## InCu [#51]
HSE06 results
electronic DOS in a window of about ±0.2 eV centered on the Fermi energy: 0.214 states/eV per atom
mean magnitude of the group velocity on the Fermi surface: 11.40 10⁵ m/s